Relaxed structures from a DFT study of the reaction O-TiCl3* + H2O → O-TiCl2(OH)* + HCl (co-reactant's ligand exchange; following O-H* + TiCl4 → O-TiCl3* + HCl; the grafted Ti is bonded to two O and one OH of the surface) on amorphous Ta2O5 with 4.7 OH per nm²

They can include metastable forms, forms that only their symmetry keeps from distorting, and reference structures, such as a clean host or a free molecule. Many lattices were held, and may come from another functional. Learned potentials proposed many of the starting structures, and made any amorphous part.

A slab (3 Cl, 11 H, 66 O, 24 Ta and 1 Ti atoms), relaxed in r2SCAN+rVV10 with the first 49 atoms held:
105
Lattice="11.1278 0 0 -0.443 11.4116 0 0 0 25" pbc="T T F"
H 3.724 9.519 6
H 2.882 7.387 6.176
O 2.842 9.295 6.318
O 2.924 6.495 6.567
H 0.595 9.244 6.573
H 1.854 0.684 7.546
O 0.745 9.534 7.479
H 6.773 5.905 7.679
O 9.882 7.999 7.74
O 7.698 6.181 7.752
O 4.599 10.291 7.785
O 2.536 0.328 8.125
O 4.84 5.154 8.054
Ta 2.679 9.712 8.248
Ta 3.183 6.081 8.387
O 7.596 0.341 8.471
O 9.711 10.951 8.577
H 5.228 4.593 8.747
O 1.61 5.16 8.701
O 10.525 2.332 8.774
O 10.202 5.142 8.752
Ta 9.133 6.652 8.841
O 3.209 7.957 8.753
Ta 5.841 0.005 9.033
O 1.934 2.64 8.963
Ta 10.502 9.309 9.037
O 4.866 1.625 9.154
Ta 9.224 1.087 9.33
Ta 0.371 3.85 9.551
O 7.918 2.576 9.663
O 1.227 9.525 9.707
Ta 3.028 1.444 9.814
O 8.508 8.423 9.819
O 3.427 10.754 9.916
O -0.254 7.551 10.129
O 3.652 5.793 10.381
O 8.093 5.995 10.474
O 5.946 4.169 10.618
O 5.814 10.594 10.649
Ta 7.89 4.029 10.814
O 9.86 3.814 10.904
O 9.649 0.663 11.041
O 5.704 8.032 10.97
O 10.435 9.963 11.014
O 1.763 1.004 11.234
O 3.557 2.826 11.165
O 1.224 3.877 11.188
Ta 7.494 7.897 11.373
O 2.809 8.551 11.393
Ta 0.797 8.438 11.548
Ta 4.331 4.609 11.559
Ta 4.371 9.527 11.578
Ta -0.223 11.409 12.23
O 1.224 6.761 12.404
O 7.703 9.414 12.461
O 3.763 11.173 12.52
O -0.042 2.03 12.555
O 8.008 3.498 12.585
Ta 1.956 2.702 12.713
O 10.199 8.089 12.707
O 0.989 9.986 12.726
O 5.386 5.471 12.911
Ta 10.034 3.592 12.976
O 2.925 4.573 12.966
O 9.96 5.431 12.981
O 7.672 6.825 13.005
O 4.868 9.008 13.33
O 3.581 2.25 13.654
O 9.679 11.116 13.693
O 1.612 0.868 13.775
O 0.791 3.923 13.831
Ta 1.71 5.812 13.988
Ta 3.459 0.351 14.094
Ta 9.628 7.015 14.086
O 3.099 7.125 14.136
Ta 8.169 10.157 14.172
O 6.653 11.265 14.261
Ta 6.484 5.925 14.368
O 9.4 3.16 14.75
O 0.144 6.663 14.897
Ta 4.028 8.49 15.014
O 8.627 8.479 14.958
O 2.89 10.004 14.959
O 8.342 5.667 15.131
O 5.616 7.207 15.321
O 6.296 4.309 15.353
O 4.778 0.751 15.487
O 2.287 5.392 15.826
Ta 8.06 3.751 15.916
Ta 6.498 0.321 16.1
O 5.365 9.65 16.138
O 7.339 2.01 16.216
O 7.965 10.735 16.183
H 6.007 9.06 16.552
O 3.131 7.814 16.727
H 8.398 10.323 16.937
H 2.75 8.518 17.274
Ti 2.075 6.073 17.433
O 8.655 4.212 17.608
H 9.568 4.394 17.92
O 6.318 0.127 17.98
Cl 0.617 4.435 18.149
Cl 0.627 7.719 18.113
H 5.557 10.844 18.558
Cl 3.783 5.584 18.748

A slab (3 Cl, 11 H, 66 O, 24 Ta and 1 Ti atoms), relaxed in r2SCAN+rVV10 with the first 49 atoms held:
105
Lattice="11.1278 0 0 -0.443 11.4116 0 0 0 30" pbc="T T F"
H 3.724 9.519 6
H 2.882 7.387 6.176
O 2.842 9.295 6.318
O 2.924 6.495 6.567
H 0.595 9.244 6.573
H 1.854 0.684 7.546
O 0.745 9.534 7.479
H 6.773 5.905 7.679
O 9.882 7.999 7.74
O 7.698 6.181 7.752
O 4.599 10.292 7.785
O 2.536 0.328 8.125
O 4.84 5.154 8.054
Ta 2.679 9.712 8.248
Ta 3.183 6.081 8.387
O 7.596 0.341 8.471
O 9.711 10.951 8.577
H 5.228 4.592 8.747
O 1.61 5.16 8.701
O 10.525 2.332 8.774
O 10.202 5.142 8.752
Ta 9.133 6.652 8.841
O 3.209 7.957 8.753
Ta 5.841 0.005 9.033
O 1.934 2.64 8.963
Ta 10.502 9.309 9.037
O 4.866 1.625 9.154
Ta 9.224 1.087 9.33
Ta 0.372 3.85 9.551
O 7.918 2.576 9.663
O 1.227 9.526 9.707
Ta 3.028 1.444 9.814
O 8.508 8.423 9.819
O 3.427 10.754 9.916
O -0.254 7.551 10.128
O 3.652 5.792 10.381
O 8.093 5.994 10.474
O 5.946 4.169 10.618
O 5.814 10.594 10.649
Ta 7.89 4.029 10.814
O 9.86 3.814 10.904
O 9.649 0.663 11.041
O 5.704 8.032 10.97
O 10.435 9.963 11.014
O 1.763 1.004 11.234
O 3.557 2.826 11.165
O 1.224 3.877 11.188
Ta 7.494 7.897 11.373
O 2.809 8.551 11.393
Ta 4.33 4.62 11.561
Ta 0.792 8.419 11.562
Ta 4.368 9.526 11.562
Ta -0.233 11.405 12.235
O 1.255 6.768 12.443
O -0.041 2.036 12.544
O 7.716 9.397 12.461
O 3.774 11.151 12.526
O 8.002 3.497 12.589
Ta 1.951 2.713 12.706
O 10.221 8.066 12.723
O 0.983 9.987 12.723
O 5.355 5.575 12.872
Ta 10.024 3.574 12.997
O 2.926 4.578 12.965
O 9.966 5.414 12.976
O 7.695 6.808 12.991
O 4.896 8.976 13.328
O 3.589 2.245 13.648
O 9.647 11.135 13.685
O 1.603 0.883 13.78
O 0.794 3.915 13.851
Ta 3.452 0.366 14.084
Ta 1.735 5.809 14.053
Ta 9.638 6.98 14.089
Ta 8.161 10.137 14.193
Ta 6.498 5.934 14.328
O 3.067 7.146 14.285
O 6.557 11.114 14.267
O 9.394 3.131 14.764
O 0.138 6.609 14.931
O 8.645 8.454 14.927
O 2.798 9.99 14.934
Ta 4.033 8.601 14.99
O 8.305 5.621 15.122
O 6.247 4.221 15.151
O 5.724 7.227 15.354
O 4.735 0.674 15.507
Ta 7.931 3.663 15.836
O 2.393 5.283 15.838
Ta 6.457 0.184 16.134
O 7.273 1.905 16.104
O 7.946 10.683 16.192
O 5.293 9.515 16.304
H 1.974 4.614 16.388
H 3.257 6.789 16.728
O 3.628 7.698 16.811
H 8.157 10.035 16.89
Ti 5.484 7.994 17.524
O 8.412 4.125 17.58
Cl 7.728 8.142 17.883
O 6.302 0.136 18.003
H 7.94 4.755 18.145
Cl 5.478 5.774 18.092
H 5.625 10.891 18.675
Cl 4.824 8.93 19.431

A slab (3 Cl, 13 H, 67 O, 24 Ta and 1 Ti atoms), relaxed in r2SCAN+rVV10 with the first 49 atoms held:
108
Lattice="11.1278 0 0 -0.443 11.4116 0 0 0 30" pbc="T T F"
H 3.724 9.519 6
H 2.882 7.387 6.176
O 2.842 9.295 6.318
O 2.924 6.495 6.567
H 0.595 9.244 6.573
H 1.854 0.684 7.546
O 0.745 9.534 7.479
H 6.773 5.905 7.679
O 9.882 7.999 7.74
O 7.698 6.181 7.752
O 4.599 10.292 7.785
O 2.536 0.328 8.125
O 4.84 5.154 8.054
Ta 2.679 9.712 8.248
Ta 3.183 6.081 8.387
O 7.596 0.341 8.471
O 9.711 10.951 8.577
H 5.228 4.592 8.747
O 1.61 5.16 8.701
O 10.525 2.332 8.774
O 10.202 5.142 8.752
Ta 9.133 6.652 8.841
O 3.209 7.957 8.753
Ta 5.841 0.005 9.033
O 1.934 2.64 8.963
Ta 10.502 9.309 9.037
O 4.866 1.625 9.154
Ta 9.224 1.087 9.33
Ta 0.372 3.85 9.551
O 7.918 2.576 9.663
O 1.227 9.526 9.707
Ta 3.028 1.444 9.814
O 8.508 8.423 9.819
O 3.427 10.754 9.916
O -0.254 7.551 10.128
O 3.652 5.792 10.381
O 8.093 5.994 10.474
O 5.946 4.169 10.618
O 5.814 10.594 10.649
Ta 7.89 4.029 10.814
O 9.86 3.814 10.904
O 9.649 0.663 11.041
O 5.704 8.032 10.97
O 10.435 9.963 11.014
O 1.763 1.004 11.234
O 3.557 2.826 11.165
O 1.224 3.877 11.188
Ta 7.494 7.897 11.373
O 2.809 8.551 11.393
Ta 4.326 4.621 11.566
Ta 0.791 8.4 11.578
Ta 4.365 9.523 11.568
Ta -0.226 11.395 12.228
O -0.048 2.02 12.54
O 1.274 6.799 12.506
O 7.706 9.405 12.453
O 3.779 11.142 12.541
O 7.993 3.483 12.583
Ta 1.945 2.706 12.697
O 10.198 8.066 12.712
O 0.984 9.976 12.729
O 5.334 5.586 12.893
Ta 10.017 3.565 12.984
O 2.918 4.583 12.97
O 9.935 5.412 12.986
O 7.671 6.817 13
O 4.865 8.947 13.346
O 3.594 2.251 13.637
O 9.658 11.131 13.68
O 1.613 0.879 13.776
O 0.759 3.905 13.793
Ta 3.461 0.38 14.092
Ta 1.714 5.75 14.115
Ta 9.633 6.986 14.088
Ta 8.163 10.151 14.179
O 6.568 11.15 14.247
Ta 6.472 5.968 14.346
O 3.012 7.151 14.446
O 9.398 3.168 14.77
O 8.634 8.469 14.921
O 0.117 6.613 14.952
Ta 4.024 8.59 15.022
O 2.826 10.012 14.969
O 8.289 5.661 15.139
O 6.245 4.263 15.177
O 5.699 7.246 15.409
O 4.751 0.709 15.51
Ta 7.951 3.722 15.843
O 2.207 5.011 15.771
Ta 6.488 0.248 16.105
O 7.287 1.966 16.08
O 7.993 10.761 16.162
O 5.403 9.574 16.287
H 2.309 5.161 16.725
H 8.229 10.142 16.876
O 3.707 7.95 16.983
H 3.172 7.199 17.315
Ti 5.607 8.174 17.528
O 8.439 4.147 17.6
Cl 7.855 8.234 17.89
O 6.358 0.226 17.983
H 7.947 4.764 18.163
Cl 5.609 5.895 18.181
O 2.562 5.848 18.317
H 3.434 5.64 18.695
H 5.707 10.994 18.674
H 1.935 5.944 19.04
Cl 5.028 9.06 19.507

A slab (3 Cl, 13 H, 67 O, 24 Ta and 1 Ti atoms), relaxed in r2SCAN+rVV10 with the first 49 atoms held:
108
Lattice="11.1278 0 0 -0.443 11.4116 0 0 0 30" pbc="T T F"
H 3.724 9.519 6
H 2.882 7.387 6.176
O 2.842 9.295 6.318
O 2.924 6.495 6.567
H 0.595 9.244 6.573
H 1.854 0.684 7.546
O 0.745 9.534 7.479
H 6.773 5.905 7.679
O 9.882 7.999 7.74
O 7.698 6.181 7.752
O 4.599 10.292 7.785
O 2.536 0.328 8.125
O 4.84 5.154 8.054
Ta 2.679 9.712 8.248
Ta 3.183 6.081 8.387
O 7.596 0.341 8.471
O 9.711 10.951 8.577
H 5.228 4.592 8.747
O 1.61 5.16 8.701
O 10.525 2.332 8.774
O 10.202 5.142 8.752
Ta 9.133 6.652 8.841
O 3.209 7.957 8.753
Ta 5.841 0.005 9.033
O 1.934 2.64 8.963
Ta 10.502 9.309 9.037
O 4.866 1.625 9.154
Ta 9.224 1.087 9.33
Ta 0.372 3.85 9.551
O 7.918 2.576 9.663
O 1.227 9.526 9.707
Ta 3.028 1.444 9.814
O 8.508 8.423 9.819
O 3.427 10.754 9.916
O -0.254 7.551 10.128
O 3.652 5.792 10.381
O 8.093 5.994 10.474
O 5.946 4.169 10.618
O 5.814 10.594 10.649
Ta 7.89 4.029 10.814
O 9.86 3.814 10.904
O 9.649 0.663 11.041
O 5.704 8.032 10.97
O 10.435 9.963 11.014
O 1.763 1.004 11.234
O 3.557 2.826 11.165
O 1.224 3.877 11.188
Ta 7.494 7.897 11.373
O 2.809 8.551 11.393
Ta 4.334 4.616 11.564
Ta 0.793 8.41 11.56
Ta 4.364 9.541 11.552
Ta -0.214 11.399 12.232
O 1.24 6.725 12.39
O 7.73 9.402 12.46
O 3.805 11.192 12.515
O -0.041 2.023 12.561
O 7.976 3.471 12.563
Ta 1.935 2.732 12.704
O 10.239 8.064 12.744
O 0.99 9.978 12.719
O 2.904 4.611 12.947
O 5.365 5.507 12.928
Ta 9.991 3.551 12.999
O 9.92 5.402 13
O 7.677 6.817 13.021
O 4.914 9.009 13.32
O 3.601 2.337 13.669
O 9.685 11.118 13.7
O 1.664 0.901 13.762
O 0.769 3.924 13.829
Ta 1.694 5.811 14.03
Ta 3.533 0.458 14.08
Ta 9.629 6.973 14.096
O 2.903 7.321 14.212
Ta 8.186 10.136 14.185
O 6.62 11.171 14.274
Ta 6.484 5.906 14.396
O 9.3 3.121 14.7
O 0.143 6.579 14.948
O 8.648 8.454 14.938
Ta 3.956 8.654 14.927
O 2.806 10.106 14.944
O 8.33 5.668 15.202
O 6.313 4.284 15.312
O 5.599 7.179 15.403
O 4.831 0.771 15.489
O 2.553 5.256 15.713
H 3.21 4.56 15.819
Ta 8.11 3.773 16.043
Ta 6.563 0.317 16.126
O 7.425 1.959 16.15
O 7.957 10.65 16.207
O 5.278 9.547 16.293
H 3.196 6.869 16.65
O 3.507 7.797 16.766
H 8.166 10.006 16.899
O 9.599 4.009 17.196
Ti 5.378 8.106 17.404
Cl 7.573 7.828 17.823
O 6.337 0.178 17.987
O 4.979 6.129 18.049
H 9.541 4.367 18.087
H 5.702 5.427 18.102
Cl 6.981 4.073 18.275
H 5.589 10.92 18.615
H 4.458 6.054 18.857
Cl 4.78 8.962 19.395

A slab (3 Cl, 13 H, 67 O, 24 Ta and 1 Ti atoms), relaxed in r2SCAN+rVV10 with the first 49 atoms held:
108
Lattice="11.1278 0 0 -0.443 11.4116 0 0 0 30" pbc="T T F"
H 3.724 9.519 6
H 2.882 7.387 6.176
O 2.842 9.295 6.318
O 2.924 6.495 6.567
H 0.595 9.244 6.573
H 1.854 0.684 7.546
O 0.745 9.534 7.479
H 6.773 5.905 7.679
O 9.882 7.999 7.74
O 7.698 6.181 7.752
O 4.599 10.292 7.785
O 2.536 0.328 8.125
O 4.84 5.154 8.054
Ta 2.679 9.712 8.248
Ta 3.183 6.081 8.387
O 7.596 0.341 8.471
O 9.711 10.951 8.577
H 5.228 4.592 8.747
O 1.61 5.16 8.701
O 10.525 2.332 8.774
O 10.202 5.142 8.752
Ta 9.133 6.652 8.841
O 3.209 7.957 8.753
Ta 5.841 0.005 9.033
O 1.934 2.64 8.963
Ta 10.502 9.309 9.037
O 4.866 1.625 9.154
Ta 9.224 1.087 9.33
Ta 0.372 3.85 9.551
O 7.918 2.576 9.663
O 1.227 9.526 9.707
Ta 3.028 1.444 9.814
O 8.508 8.423 9.819
O 3.427 10.754 9.916
O -0.254 7.551 10.128
O 3.652 5.792 10.381
O 8.093 5.994 10.474
O 5.946 4.169 10.618
O 5.814 10.594 10.649
Ta 7.89 4.029 10.814
O 9.86 3.814 10.904
O 9.649 0.663 11.041
O 5.704 8.032 10.97
O 10.435 9.963 11.014
O 1.763 1.004 11.234
O 3.557 2.826 11.165
O 1.224 3.877 11.188
Ta 7.494 7.897 11.373
O 2.809 8.551 11.393
Ta 4.332 4.615 11.561
Ta 0.79 8.43 11.559
Ta 4.367 9.531 11.553
Ta 0.203 0 12.238
O 1.253 6.768 12.442
O -0.043 2.041 12.541
O 7.721 9.398 12.462
O 3.772 11.157 12.515
O 8 3.504 12.594
Ta 1.948 2.714 12.705
O 10.228 8.07 12.726
O 0.983 9.994 12.717
O 5.372 5.516 12.901
Ta 10.022 3.576 13.003
O 2.926 4.578 12.967
O 9.978 5.418 12.958
O 7.688 6.813 12.993
O 4.906 8.993 13.316
O 3.586 2.246 13.644
O 9.643 11.129 13.689
O 1.595 0.886 13.776
O 0.803 3.919 13.856
Ta 1.727 5.811 14.033
Ta 3.445 0.365 14.074
Ta 9.636 6.973 14.082
O 3.084 7.132 14.239
Ta 8.158 10.125 14.197
O 6.554 11.1 14.269
Ta 6.492 5.931 14.358
O 9.424 3.124 14.76
O 0.139 6.599 14.928
O 8.646 8.444 14.932
O 2.77 9.983 14.899
Ta 4.01 8.601 14.954
O 8.326 5.609 15.096
O 6.226 4.314 15.332
O 5.688 7.234 15.35
O 4.717 0.663 15.501
Ta 7.974 3.672 15.864
O 2.399 5.351 15.874
O 7.25 1.915 16.042
Ta 6.452 0.207 16.123
O 7.917 10.654 16.204
O 5.238 9.517 16.304
H 1.842 4.799 16.436
H 3.104 6.842 16.658
O 3.543 7.723 16.771
H 8.137 10.022 16.91
H 4.711 5.491 17.427
Ti 5.377 8.05 17.514
O 8.516 4.028 17.559
O 5.254 6.116 17.927
Cl 7.592 7.986 17.895
O 6.293 0.154 17.985
H 7.966 4.262 18.422
H 5.873 5.551 18.652
H 5.629 10.951 18.698
Cl 4.742 8.953 19.432
Cl 6.783 4.649 19.714

A slab (3 Cl, 13 H, 67 O, 24 Ta and 1 Ti atoms), relaxed in r2SCAN+rVV10 with the first 49 atoms held:
108
Lattice="11.1278 0 0 -0.443 11.4116 0 0 0 30" pbc="T T F"
H 3.724 9.519 6
H 2.882 7.387 6.176
O 2.842 9.295 6.318
O 2.924 6.495 6.567
H 0.595 9.244 6.573
H 1.854 0.684 7.546
O 0.745 9.534 7.479
H 6.773 5.905 7.679
O 9.882 7.999 7.74
O 7.698 6.181 7.752
O 4.599 10.292 7.785
O 2.536 0.328 8.125
O 4.84 5.154 8.054
Ta 2.679 9.712 8.248
Ta 3.183 6.081 8.387
O 7.596 0.341 8.471
O 9.711 10.951 8.577
H 5.228 4.592 8.747
O 1.61 5.16 8.701
O 10.525 2.332 8.774
O 10.202 5.142 8.752
Ta 9.133 6.652 8.841
O 3.209 7.957 8.753
Ta 5.841 0.005 9.033
O 1.934 2.64 8.963
Ta 10.502 9.309 9.037
O 4.866 1.625 9.154
Ta 9.224 1.087 9.33
Ta 0.372 3.85 9.551
O 7.918 2.576 9.663
O 1.227 9.526 9.707
Ta 3.028 1.444 9.814
O 8.508 8.423 9.819
O 3.427 10.754 9.916
O -0.254 7.551 10.128
O 3.652 5.792 10.381
O 8.093 5.994 10.474
O 5.946 4.169 10.618
O 5.814 10.594 10.649
Ta 7.89 4.029 10.814
O 9.86 3.814 10.904
O 9.649 0.663 11.041
O 5.704 8.032 10.97
O 10.435 9.963 11.014
O 1.763 1.004 11.234
O 3.557 2.826 11.165
O 1.224 3.877 11.188
Ta 7.494 7.897 11.373
O 2.809 8.551 11.393
Ta 4.33 4.614 11.561
Ta 0.792 8.428 11.56
Ta 4.368 9.53 11.557
Ta -0.237 11.41 12.236
O 1.255 6.771 12.443
O -0.042 2.039 12.54
O 7.721 9.397 12.461
O 3.774 11.162 12.515
O 8.001 3.504 12.592
Ta 1.947 2.717 12.707
O 10.227 8.07 12.727
O 0.985 9.993 12.717
O 5.371 5.513 12.902
Ta 10.027 3.578 12.995
O 2.924 4.582 12.965
O 9.974 5.419 12.959
O 7.686 6.811 12.996
O 4.903 8.994 13.318
O 3.586 2.254 13.647
O 9.649 11.129 13.689
O 1.599 0.889 13.776
O 0.798 3.919 13.854
Ta 1.74 5.82 14.041
Ta 3.45 0.372 14.074
Ta 9.639 6.974 14.084
Ta 8.163 10.128 14.196
O 3.085 7.138 14.26
O 6.564 11.112 14.265
Ta 6.497 5.927 14.355
O 9.408 3.113 14.752
O 0.14 6.601 14.929
O 8.645 8.443 14.929
O 2.771 9.996 14.903
Ta 4.018 8.619 14.973
O 8.325 5.6 15.105
O 6.234 4.286 15.307
O 5.691 7.221 15.353
O 4.725 0.668 15.501
Ta 7.967 3.653 15.855
O 2.396 5.326 15.871
Ta 6.449 0.18 16.127
O 7.256 1.904 16.072
O 7.928 10.654 16.201
O 5.26 9.518 16.285
H 1.85 4.748 16.416
H 3.107 6.877 16.689
O 3.545 7.755 16.783
H 8.134 10.005 16.897
H 4.752 5.526 17.409
Ti 5.416 7.984 17.521
O 8.543 4.02 17.562
O 5.298 6.146 17.912
Cl 7.651 8.031 17.883
O 6.298 0.135 17.995
H 8.063 4.248 18.402
H 5.632 10.901 18.681
H 6.032 5.429 18.944
Cl 4.792 8.928 19.439
Cl 6.751 4.701 19.876

A slab (3 Cl, 13 H, 67 O, 24 Ta and 1 Ti atoms), relaxed in r2SCAN+rVV10 with the first 49 atoms held:
108
Lattice="11.1278 0 0 -0.443 11.4116 0 0 0 30" pbc="T T F"
H 3.724 9.519 6
H 2.882 7.387 6.176
O 2.842 9.295 6.318
O 2.924 6.495 6.567
H 0.595 9.244 6.573
H 1.854 0.684 7.546
O 0.745 9.534 7.479
H 6.773 5.905 7.679
O 9.882 7.999 7.74
O 7.698 6.181 7.752
O 4.599 10.292 7.785
O 2.536 0.328 8.125
O 4.84 5.154 8.054
Ta 2.679 9.712 8.248
Ta 3.183 6.081 8.387
O 7.596 0.341 8.471
O 9.711 10.951 8.577
H 5.228 4.592 8.747
O 1.61 5.16 8.701
O 10.525 2.332 8.774
O 10.202 5.142 8.752
Ta 9.133 6.652 8.841
O 3.209 7.957 8.753
Ta 5.841 0.005 9.033
O 1.934 2.64 8.963
Ta 10.502 9.309 9.037
O 4.866 1.625 9.154
Ta 9.224 1.087 9.33
Ta 0.372 3.85 9.551
O 7.918 2.576 9.663
O 1.227 9.526 9.707
Ta 3.028 1.444 9.814
O 8.508 8.423 9.819
O 3.427 10.754 9.916
O -0.254 7.551 10.128
O 3.652 5.792 10.381
O 8.093 5.994 10.474
O 5.946 4.169 10.618
O 5.814 10.594 10.649
Ta 7.89 4.029 10.814
O 9.86 3.814 10.904
O 9.649 0.663 11.041
O 5.704 8.032 10.97
O 10.435 9.963 11.014
O 1.763 1.004 11.234
O 3.557 2.826 11.165
O 1.224 3.877 11.188
Ta 7.494 7.897 11.373
O 2.809 8.551 11.393
Ta 4.331 4.62 11.56
Ta 0.796 8.418 11.564
Ta 4.35 9.559 11.59
Ta -0.227 11.407 12.226
O -0.05 2.044 12.518
O 1.27 6.769 12.45
O 7.74 9.396 12.46
O 8.007 3.512 12.596
O 3.718 11.105 12.622
Ta 1.952 2.701 12.696
O 10.231 8.066 12.73
O 0.972 9.976 12.731
O 5.364 5.554 12.88
Ta 10.031 3.573 12.991
O 2.932 4.566 12.963
O 9.994 5.414 12.962
O 7.706 6.8 12.993
O 4.934 8.955 13.33
O 1.57 0.881 13.724
O 3.577 2.233 13.677
O 9.676 11.138 13.703
O 0.804 3.9 13.853
Ta 1.751 5.798 14.052
Ta 9.659 6.966 14.088
Ta 3.415 0.39 14.205
Ta 8.203 10.112 14.188
Ta 6.527 5.898 14.322
O 3.096 7.12 14.292
O 6.616 11.101 14.284
O 9.42 3.106 14.763
O 0.157 6.6 14.937
O 8.67 8.43 14.938
Ta 4.082 8.567 14.985
O 2.842 9.938 14.96
O 8.336 5.595 15.116
O 6.286 4.18 15.15
O 5.765 7.182 15.367
O 4.839 0.647 15.512
Ta 7.97 3.646 15.846
O 2.416 5.256 15.833
H 1.356 0.662 16.063
Ta 6.539 0.156 16.155
O 2.299 0.851 16.163
O 7.346 1.879 16.152
O 8.02 10.648 16.208
H 2.031 4.541 16.348
O 5.353 9.474 16.312
H 3.303 6.756 16.737
O 3.676 7.663 16.824
H 2.629 0.373 16.934
H 8.193 9.959 16.879
Ti 5.533 7.952 17.512
O 8.467 4.128 17.583
Cl 7.784 8.096 17.887
O 6.355 0.088 18.028
H 7.997 4.777 18.129
Cl 5.533 5.728 18.09
H 5.693 10.823 18.685
Cl 4.876 8.886 19.435

A slab (3 Cl, 13 H, 67 O, 24 Ta and 1 Ti atoms), relaxed in r2SCAN+rVV10 with the first 49 atoms held:
108
Lattice="11.1278 0 0 -0.443 11.4116 0 0 0 30" pbc="T T F"
H 3.724 9.519 6
H 2.882 7.387 6.176
O 2.842 9.295 6.318
O 2.924 6.495 6.567
H 0.595 9.244 6.573
H 1.854 0.684 7.546
O 0.745 9.534 7.479
H 6.773 5.905 7.679
O 9.882 7.999 7.74
O 7.698 6.181 7.752
O 4.599 10.292 7.785
O 2.536 0.328 8.125
O 4.84 5.154 8.054
Ta 2.679 9.712 8.248
Ta 3.183 6.081 8.387
O 7.596 0.341 8.471
O 9.711 10.951 8.577
H 5.228 4.592 8.747
O 1.61 5.16 8.701
O 10.525 2.332 8.774
O 10.202 5.142 8.752
Ta 9.133 6.652 8.841
O 3.209 7.957 8.753
Ta 5.841 0.005 9.033
O 1.934 2.64 8.963
Ta 10.502 9.309 9.037
O 4.866 1.625 9.154
Ta 9.224 1.087 9.33
Ta 0.372 3.85 9.551
O 7.918 2.576 9.663
O 1.227 9.526 9.707
Ta 3.028 1.444 9.814
O 8.508 8.423 9.819
O 3.427 10.754 9.916
O -0.254 7.551 10.128
O 3.652 5.792 10.381
O 8.093 5.994 10.474
O 5.946 4.169 10.618
O 5.814 10.594 10.649
Ta 7.89 4.029 10.814
O 9.86 3.814 10.904
O 9.649 0.663 11.041
O 5.704 8.032 10.97
O 10.435 9.963 11.014
O 1.763 1.004 11.234
O 3.557 2.826 11.165
O 1.224 3.877 11.188
Ta 7.494 7.897 11.373
O 2.809 8.551 11.393
Ta 4.331 4.62 11.559
Ta 0.796 8.417 11.564
Ta 4.349 9.56 11.59
Ta -0.227 11.406 12.226
O 1.269 6.765 12.444
O -0.05 2.043 12.519
O 7.739 9.396 12.461
O 8.007 3.511 12.596
O 3.719 11.108 12.621
Ta 1.951 2.702 12.695
O 10.232 8.065 12.731
O 0.972 9.975 12.731
O 5.362 5.552 12.882
Ta 10.029 3.572 12.992
O 2.929 4.57 12.96
O 9.994 5.412 12.964
O 7.705 6.8 12.993
O 4.929 8.955 13.332
O 1.573 0.88 13.724
O 3.577 2.238 13.677
O 9.676 11.138 13.703
O 0.804 3.899 13.854
Ta 1.746 5.799 14.05
Ta 9.657 6.966 14.088
Ta 3.417 0.394 14.205
Ta 8.202 10.112 14.189
Ta 6.524 5.9 14.323
O 3.073 7.139 14.296
O 6.617 11.103 14.284
O 9.419 3.108 14.765
O 0.154 6.601 14.938
O 8.668 8.43 14.939
Ta 4.076 8.571 14.987
O 2.842 9.95 14.967
O 8.335 5.596 15.116
O 6.284 4.184 15.155
O 5.757 7.185 15.363
O 4.843 0.654 15.513
Ta 7.969 3.649 15.848
O 2.433 5.258 15.824
H 1.364 0.691 16.08
Ta 6.54 0.159 16.156
O 2.307 0.886 16.162
O 7.348 1.881 16.154
O 8.021 10.649 16.209
H 2.107 4.499 16.316
O 5.351 9.478 16.316
H 3.303 6.756 16.737
O 3.673 7.665 16.824
H 2.649 0.434 16.944
H 8.191 9.957 16.878
Ti 5.524 7.96 17.519
O 8.467 4.131 17.585
Cl 7.776 8.106 17.893
O 6.356 0.094 18.03
H 7.995 4.779 18.131
Cl 5.529 5.736 18.099
H 5.697 10.828 18.688
Cl 4.866 8.897 19.439
